First-principles data

Q: What does OFR2 give for hexagonal Cu2Ga3La (space group P6/mmm)?
A: The mean atomic volume is 16.8 Å3/atom.